The (10-2) surface of LuTa3O9 (P21/m) was studied in r2SCAN, where its ionization potential (IP) equals 7.21 eV.

Within RPBE, the (10-11) surface plane of AlFe8 (R-3, no. 148) (slab: large) is found to have an E_ads(O) from RPBE of -0.804 eV.

Within r2SCAN, TaPd6Zn (P4/mmm) is found to have a compression modulus of 191 GPa.

CuSn2As3 (Cc) was studied in PBEsol, where its enthalpy of formation equals -0.03 eV per atom.

Al5Ge (Cmmm, no. 65) was studied in PBEsol, where its ρ equals 3.49 g/cm3, its formation energy with respect to competing phases equals 46 meV atom⁻¹ and its electronic density of states at the Fermi level N(E_F) equals 0.40 per eV per atom.

Within r2SCAN, VTi4SiSb2 (I4/mcm, no. 140) is found to have an enthalpy of formation of -0.65 eV per atom.

SnTi2O6 (P4_2/mnm, no. 136) was studied in r2SCAN+rVV10, where its enthalpy of formation equals -2.87 eV per atom.

Within r2SCAN, the (130) surface plane of In2RhPr (Cmcm, no. 63) is found to have a vacuum work function of 3.82 eV.

Zn4CdS5 (I-4, no. 82) was studied in r2SCAN, where its elastic shear modulus equals 31 GPa and its Young's modulus equals 81 GPa.

Within r2SCAN, Ti2ReB2 (P4/mbm) is found to have a ρ of 9.06 g/cm3, a formation energy with respect to competing phases of -45 meV atom⁻¹, an atomization energy per atom of 6.76 eV per atom and an electronic density of states at the Fermi level N(E_F) of 0.21 per eV per atom.

ZnKSb (P6_3/mmc, no. 194) was studied in RPBE (remark: relaxed again to a volume 10% larger than its try's), where its E_ads(H) from RPBE equals 0.60 eV.

V4Ge2C (Pbam, no. 55) was studied in r2SCAN, where its net spin moment equals 0.00 Bohr magnetons per atom.

GeV4Se8 (I-4m2, no. 119) was studied in r2SCANh (remark: the magnetic order is undecided), where its net spin moment equals 0.00 Bohr magnetons per atom.

Sn2Zn2Sb3As (C2, no. 5) was studied in r2SCAN, where its net spin moment equals 0.00 Bohr magnetons per atom.

Within r2SCAN, a S interstitial in GaHf4C2 (Cmcm, no. 63) is found to have a binding energy of a single interstitial S atom of -0.99 eV, a volume change on inserting one S atom of 15.2 Å3 and a ΔM_tot of the cell on adding one S atom of 0.00 μ_B.

Eu (Cmme, no. 67) was studied in r2SCAN, where its computed VBM–CBM gap equals 0.00 eV. Experimentally, Eu (phase not stated) has a band gap of 0 eV (metallic, no gap).

Mg3SeS2 (Cmc2_1, no. 36) was studied in HSE06, where its V/N equals 23.8 A^3/atom.

Within PBEsol, Ga4ZnNi (I4/mcm, no. 140) is found to have a compression modulus of 98 GPa.

The (112) surface plane of Cu3Pt4Mn (I4/mmm, no. 139) was studied in r2SCAN, where its surface formation energy equals 1.89 J/m2.

Within r2SCAN, Sc2MgO4 (Fd-3m, no. 227) is found to have a V/N of 11.9 A^3/atom.

Within HSE06, gamma-AlBaF5 is found to have a computed lowest direct bandgap of 9.79 eV.

Within r2SCAN, Pd2GdEuP2 (P6_3/mmc, no. 194) (remark: the magnetic order is undecided) is found to have a highest magnetic moment on any atom of 7.04 μ_B, a saturation magnetic polarisation J_s of 0.00 T, an absolute DOS spin polarization at E_F of 0.00 % and an energy by which FM order is favored over the best competing order of 0.0 meV per magnetic atom.

Within HSE06, Mg3CuO4 (Pm-3m, no. 221) is found to have a computed VBM–CBM gap of 0.87 eV.

Sc5AsSe5 (C2/m, no. 12) was studied in r2SCAN+rVV10, where its elastic shear modulus equals 52 GPa and its Young's modulus equals 128 GPa.

Within r2SCAN, YAuAl (Pnma) is found to have an enthalpy of formation of -0.89 eV per atom.

Al10Si2O19 (Pm, no. 6) was studied in r2SCAN, where its ρ equals 3.02 g/cm3, its formation energy with respect to competing phases equals 75 meV atom⁻¹ and its atomization energy per atom equals 6.38 eV per atom. As measured, Al5SiO9.5 (alloy, mullite, Pbam) has a density of 3.1 g/cm³ (single crystal, 298 K).

The (11-20) surface plane of PtSr4O6 (R-3c, no. 167) was studied in r2SCAN, where its surface formation energy equals 0.92 J/m2.

The (011) surface of Ti3V (Immm) was studied in r2SCAN, where its vacuum work function equals 3.44 eV.

The (101) surface plane of In7AuHg16Ag8Se32 (P1, no. 1) was studied in r2SCAN+rVV10, where its surface formation energy equals 0.34 J/m2.

Within r2SCAN, NdCsO2 (P6_3/mmc, no. 194) is found to have a ρ of 6.34 g/cm3 and a formation energy with respect to competing phases of -66 meV atom⁻¹. Experiment gives NdCsO2 (β-RbScO2 type, P-6m2) a density of 6.28 g/cm³ (powder).

The (100) surface plane of SnEr2Te (I4_1/amd, no. 141) was studied in r2SCAN+rVV10, where its vacuum work function equals 3.99 eV.

Within r2SCAN, GaPtSc (Pnma, no. 62) is found to have an elongation ratio of the Wulff shape of 1.01, a degree of flatness of the equilibrium particle shape of 1.21, a relative area of the most exposed facet family in the Wulff construction of 20 %, an average surface energy of the equilibrium crystal shape of 1.499 J/m2, a nanoparticle formation energy (size 5 nm) of -0.949 eV per atom and a sphericity of the Wulff shape of 0.95.